Relaxed structures from a DFT study of these cases:
- an inhibitor layer of acetic acid (bound by AcOH → C2H3O2* + ½ H2) on bare cubic TaN(100), distorted
- a full inhibitor layer of acetic acid (bound by AcOH → C2H3O2* + ½ H2) on bare cubic TaN(100), distorted

They can include metastable forms and reference structures, such as a clean host or a free molecule. Learned potentials proposed many of the starting structures, and made any amorphous part.

A slab (C18H27N48O18Ta48), relaxed in r2SCAN+rVV10 with the first 32 atoms held:
159
Lattice="12.4087 0 0 0 12.4087 0 0 0 22.5" pbc="T T F"
N 0 0 6
N 3.102 0 6
N 6.204 0 6
N 9.306 0 6
Ta 1.551 1.551 6
Ta 4.653 1.551 6
Ta 7.755 1.551 6
Ta 10.858 1.551 6
N 0 3.102 6
N 3.102 3.102 6
N 6.204 3.102 6
N 9.306 3.102 6
Ta 1.551 4.653 6
Ta 4.653 4.653 6
Ta 7.755 4.653 6
Ta 10.858 4.653 6
N 0 6.204 6
N 3.102 6.204 6
N 6.204 6.204 6
N 9.306 6.204 6
Ta 1.551 7.755 6
Ta 4.653 7.755 6
Ta 7.755 7.755 6
Ta 10.858 7.755 6
N 0 9.306 6
N 3.102 9.306 6
N 6.204 9.306 6
N 9.306 9.306 6
Ta 1.551 10.858 6
Ta 4.653 10.858 6
Ta 7.755 10.858 6
Ta 10.858 10.858 6
N 1.557 4.447 8.034
N 1.514 10.669 8.034
Ta 9.137 0.001 8.132
N 10.874 1.349 8.071
N 4.646 1.357 8.081
N 1.565 1.691 8.124
N 7.765 1.742 8.072
Ta 3.287 3.088 8.121
N 7.762 4.475 8.067
N 4.658 4.832 8.078
N 10.842 4.83 8.056
N 4.645 7.592 8.074
N 10.882 7.551 8.056
N 1.537 7.891 8.125
N 7.731 7.941 8.068
N 7.761 10.669 8.08
N 4.676 11.031 8.056
N 10.849 11.026 8.064
Ta 6.368 0.003 8.249
Ta 9.494 3.09 8.157
Ta 12.253 3.079 8.226
Ta 0.171 6.182 8.209
Ta 2.911 6.207 8.153
Ta 9.132 6.215 8.152
Ta 3.219 9.309 8.167
Ta 9.476 9.279 8.159
Ta 12.258 9.284 8.215
Ta 2.942 12.363 8.159
Ta 6.054 3.1 8.265
Ta 6.358 6.206 8.254
Ta 6.041 9.318 8.277
Ta 0.154 12.391 8.279
Ta 1.523 4.647 10.221
Ta 1.515 10.85 10.241
N 3.136 0.002 10.349
Ta 7.696 1.445 10.285
Ta 4.738 1.629 10.296
Ta 10.901 1.638 10.292
N 3.083 3.066 10.289
N 9.28 3.117 10.302
Ta 4.736 4.547 10.279
Ta 10.943 4.586 10.257
Ta 7.741 4.75 10.285
N 9.402 6.189 10.342
N 3.07 6.256 10.325
Ta 7.739 7.655 10.292
Ta 4.71 7.848 10.303
Ta 10.862 7.846 10.257
N 9.251 9.32 10.324
Ta 4.656 10.764 10.284
Ta 10.935 10.79 10.274
Ta 7.698 10.925 10.29
N 9.365 12.396 10.306
Ta 1.498 1.464 10.397
N 0.1 3.066 10.424
N 0.144 9.176 10.376
N 2.977 9.16 10.367
N 6.356 3.112 10.469
N 6.09 6.206 10.474
N 0.082 6.315 10.47
N 6.33 9.296 10.484
N 6.073 12.374 10.473
N 12.34 12.394 10.521
Ta 1.599 7.678 11.03
O 10.744 2.023 12.348
O 10.873 4.272 12.345
O 1.604 4.492 12.317
O 7.802 1.116 12.376
O 1.63 1.492 12.371
O 4.815 1.99 12.383
O 4.734 4.24 12.392
O 7.786 5.071 12.391
O 7.783 7.326 12.393
O 4.703 8.174 12.408
O 10.736 8.153 12.351
O 4.607 10.425 12.386
O 10.843 10.403 12.368
O 1.539 10.946 12.358
O 7.814 11.27 12.39
O 2.048 6.62 12.798
O 1.264 8.775 12.786
C 4.962 3.116 12.94
C 10.723 3.15 12.925
C 10.628 9.28 12.92
C 7.769 6.198 12.971
C 4.709 9.307 12.976
C 7.9 12.402 12.957
C 1.941 5.399 13.114
C 1.305 9.993 13.138
C 1.47 1.081 13.601
H 3.416 0.157 13.681
O 0.394 1.022 14.173
H 6.595 3.346 14.203
C 2.761 0.758 14.312
C 5.528 3.133 14.326
H 9.065 9.298 14.295
C 10.159 9.286 14.34
C 8.202 0.014 14.423
C 10.459 3.154 14.396
H 9.288 0.101 14.524
H 3.28 1.695 14.513
H 9.401 2.917 14.539
C 2.21 5.045 14.542
C 7.676 6.199 14.467
C 4.866 9.314 14.467
C 1.097 10.272 14.592
H 2.164 3.969 14.687
H 6.614 6.21 14.73
H 5.898 9.032 14.693
H 0.559 11.209 14.725
H 5.417 2.167 14.813
H 10.67 4.132 14.823
H 3.19 5.435 14.82
H 7.748 0.883 14.895
H 11.055 2.373 14.864
H 5.093 3.931 14.925
H 8.126 5.3 14.883
H 8.141 7.091 14.88
H 10.474 8.38 14.854
H 4.212 8.564 14.913
H 10.492 10.18 14.861
H 4.667 10.302 14.876
H 7.876 11.502 14.902
H 0.591 9.433 15.063
H 2.081 10.382 15.057
H 1.469 5.537 15.175
H 2.55 0.269 15.261

A slab (C14H21N48O14Ta48), relaxed in r2SCAN+rVV10 with the first 32 atoms held:
145
Lattice="12.4087 0 0 0 12.4087 0 0 0 22.5" pbc="T T F"
N 0 0 6
N 3.102 0 6
N 6.204 0 6
N 9.306 0 6
Ta 1.551 1.551 6
Ta 4.653 1.551 6
Ta 7.755 1.551 6
Ta 10.858 1.551 6
N 0 3.102 6
N 3.102 3.102 6
N 6.204 3.102 6
N 9.306 3.102 6
Ta 1.551 4.653 6
Ta 4.653 4.653 6
Ta 7.755 4.653 6
Ta 10.858 4.653 6
N 0 6.204 6
N 3.102 6.204 6
N 6.204 6.204 6
N 9.306 6.204 6
Ta 1.551 7.755 6
Ta 4.653 7.755 6
Ta 7.755 7.755 6
Ta 10.858 7.755 6
N 0 9.306 6
N 3.102 9.306 6
N 6.204 9.306 6
N 9.306 9.306 6
Ta 1.551 10.858 6
Ta 4.653 10.858 6
Ta 7.755 10.858 6
Ta 10.858 10.858 6
Ta 2.947 0.004 8.133
Ta 9.126 0.002 8.127
N 4.655 1.376 8.09
N 10.855 1.376 8.088
N 1.551 1.734 8.105
N 7.741 1.73 8.08
Ta 3.278 3.114 8.123
Ta 9.468 3.101 8.13
N 1.545 4.476 8.082
N 7.749 4.475 8.078
N 4.659 4.838 8.072
N 10.855 4.833 8.079
Ta 2.93 6.208 8.131
Ta 9.133 6.206 8.13
N 4.659 7.575 8.074
N 10.856 7.581 8.078
N 1.544 7.938 8.081
N 7.749 7.937 8.079
Ta 3.278 9.301 8.123
Ta 9.468 9.311 8.13
N 1.552 10.681 8.105
N 7.741 10.682 8.079
N 4.654 11.038 8.09
N 10.854 11.038 8.089
Ta 0.113 0.003 8.257
Ta 6.347 0.002 8.292
Ta 6.056 3.106 8.283
Ta 12.25 3.118 8.272
Ta 0.144 6.206 8.274
Ta 6.355 6.206 8.275
Ta 6.055 9.307 8.283
Ta 12.25 9.296 8.273
Ta 1.488 1.492 10.19
Ta 1.486 10.922 10.19
N 9.362 0.005 10.305
Ta 7.693 1.46 10.302
Ta 4.706 1.644 10.311
Ta 10.932 1.626 10.303
N 3.046 3.104 10.308
N 9.266 3.092 10.293
Ta 4.705 4.563 10.292
Ta 10.918 4.554 10.3
Ta 1.473 4.734 10.294
Ta 7.679 4.749 10.294
N 3.126 6.208 10.293
N 9.342 6.209 10.291
Ta 1.474 7.682 10.293
Ta 7.678 7.67 10.295
Ta 4.706 7.852 10.294
Ta 10.918 7.864 10.3
N 3.046 9.311 10.307
N 9.266 9.325 10.294
Ta 4.706 10.77 10.311
Ta 10.933 10.793 10.304
Ta 7.695 10.958 10.301
N 3.071 0.003 10.401
N 6.062 0.003 10.523
N 0.125 3.092 10.536
N 6.324 3.095 10.512
N 6.063 6.208 10.499
N 12.274 6.208 10.505
N 0.125 9.325 10.537
N 6.324 9.322 10.513
N 12.392 0.005 10.622
O 7.804 1.132 12.399
O 4.588 1.993 12.406
O 10.786 1.969 12.403
O 4.608 4.248 12.392
O 10.781 4.226 12.393
O 1.595 5.079 12.392
O 7.794 5.081 12.391
O 1.596 7.337 12.392
O 7.794 7.337 12.391
O 4.608 8.167 12.393
O 10.782 8.193 12.394
O 4.586 10.422 12.406
O 10.787 10.45 12.403
O 7.805 11.286 12.399
C 7.868 0.005 12.974
C 4.559 3.125 12.977
C 10.688 3.099 12.968
C 1.673 6.208 12.964
C 7.867 6.209 12.964
C 4.556 9.29 12.977
C 10.692 9.319 12.969
C 10.386 3.104 14.435
C 1.932 6.207 14.44
C 8.115 6.209 14.442
C 10.394 9.314 14.437
C 8.089 0.004 14.456
C 4.409 3.137 14.468
H 9.297 3.081 14.536
C 4.401 9.279 14.468
H 9.305 9.35 14.542
H 9.169 0.001 14.622
H 3.017 6.205 14.576
H 9.199 6.206 14.587
H 3.342 3.2 14.696
H 3.333 9.213 14.692
H 7.673 0.903 14.907
H 4.799 2.217 14.899
H 10.795 2.219 14.917
H 4.898 4.012 14.892
H 10.756 4.015 14.902
H 1.525 5.31 14.902
H 7.705 5.312 14.901
H 1.528 7.105 14.902
H 7.71 7.109 14.9
H 4.89 8.405 14.893
H 10.755 8.399 14.902
H 4.787 10.199 14.9
H 10.814 10.195 14.919
H 7.668 11.516 14.906
